GaN (10-10) surface, otherwise clean, reaction N2H4(g) + CH3* → N2H3* + CH4(g) (exchange with a surface group; the molecule's H atom bonds to the surface group's C atom, and the rest of the molecule stays on the surface) at a surface Ga atom, neighbouring N site occupied by H, cell area 1.32 nm² | HSE06-D3(BJ)//r2SCAN+rVV10 (remark: not checked against measurements) | adsorption energy of the reactant before it reacts (negative values mean binding): -2.11 eV | energy of reaction between isolated reactants and isolated products: -0.56 eV | pre-desorption reaction energy, from separated reactants to adsorbed products: -0.86 eV | product desorption energy: 0.30 eV
amorphous In-Ga-O with In:Ga = 2:1, O atom (neighbours In at 2.12 Å (which has 6 O), In at 2.15 Å (3 O), In at 2.19 Å (6 O); 3.67 Å from the defect) at an O vacancy (charge 0; the missing O was bonded to 4 In; nearest metals In at 1.8 Å, In at 2.1 Å, In at 2.3 Å, In at 2.7 Å and Ga at 3.7 Å), 1 eV broadening applied, energy calibrant: measured ZnO peak | r2SCAN with half a core hole (remark: not checked against measurements; a learned potential made the glass) | O K-edge absorption cross section at the 1st of 3 peaks: 1.04 Mb | O K-edge XAS intensity at the top of peak 2 of 3 (as a cross section): 0.92 Mb | O K-edge XANES peak cross-section (peak 3 of 3): 0.51 Mb
AlCl3(ads) → AlCl2(ads) + Cl(ads) on Al-terminated Al3Ta(110), CH3O-precovered at 8.6 nm⁻², 1.4 nm² of surface per periodic cell | harmonic transition-state theory on rev-vdW-DF2 (remark: this method missed its lab check on clean surfaces' barriers; the surface itself rearranges; the layer rearranges into a lower form than its reference; it may split as it lands; the saddle has no imaginary mode on a rigid slab; counts from the reactant's rearranged layer; the top may be too high, as its layer is in a higher form than the reactant's; may be too fast, as any rise to the separated fragments isn't counted) | log10(k1/s⁻¹), forward step, T = 200 °C: -5.8 | log10(k1/s⁻¹), forward step, T = 300 °C: -3.0 | log10(k1/s⁻¹), forward step, T = 400 °C: -1.0
monoclinic hafnium dioxide [P2_1/c, monoclinic], Y_Hf–Li_i pair, charge +1, spin 1/2, about C1 symmetry, nucleus: Hf with 7 O at 2.03 to 2.23 Å, 2.23 Å from the atom with the most spin | r2SCAN on HSE06 geometries (remark: a lower, rearranged state exists) | local spin population from Voronoi analysis: -0.011 electrons
amorphous-phase MgAl2O4, one Ne atom, static structure, most stable location in one simulation box, center-to-nearest-atom distance in undisturbed glass: 2.33 Å, shortest contact: Ne···O 2.49 Å | r2SCAN+rVV10 (remark: a learned potential made the glass) | harmonic vibrational frequency of the guest's highest mode with the glass atoms frozen: 260 cm⁻¹ | 2nd largest harmonic wavenumber of the guest species with the host immobilized: 210 cm⁻¹ | 3rd highest harmonic frequency of the guest (host atoms fixed): 130 cm⁻¹
centrosymmetric orthorhombic (Pbcn) Hf0.5Zr0.5O2 with Ba dopants on 3.12% and W dopants on 3.12% of the metal sites, no applied stress, one SQS realization with cell contents Hf15Zr15BaWO64 | r2SCAN+rVV10 (remark: not checked against measurements) | shortest lattice parameter of the pseudocubic cell: 4.999 Å | intermediate edge length of the pseudocubic cell: 5.186 Å | maximum pseudocubic lattice parameter: 5.630 Å
monoclinic P21/c HfO2 co-doped with La (9.38%) and V (9.38%) on the cation sublattice, no applied stress, one SQS realization with cell contents Hf26La3V3O64 | r2SCAN+rVV10 | average Bader charge per La atom: 2.14 e | average Bader charge per Hf atom: 2.72 e | average Bader charge per V atom: 2.36 e | average Bader charge per O atom: -1.32 e
amorphous In-Zn-O with In:Zn = 1:2, In atom (with a share of the trapped electrons; neighbours O at 2.10, 2.13, 2.17 and 2.18 Å; nearest metal In at 2.91 Å; 2.94 Å from the defect) at interstitial H (charge -1; as a hydroxyl; nearest metals Zn at 2.5 Å, Zn at 2.6 Å, Zn at 2.7 Å, Zn at 2.8 Å and Zn at 2.9 Å) | r2SCAN (remark: not checked against measurements; a learned potential made the glass; it may ionize in a larger cell; metals trap two of the electrons, and in HSE06 such forms are almost never as stable as charge +1; includes a lasting rearrangement of the glass; without the cell's charged background, about 0.2 eV higher per unit of positive charge; with the core hole its sign may differ) | initial-state chemical shift of the In 1s binding energy from its mean in the defect-free film: 0.09 eV | initial-state In 1s core-level shift (CLS) from the same atom's binding energy in the pristine structure: -0.07 eV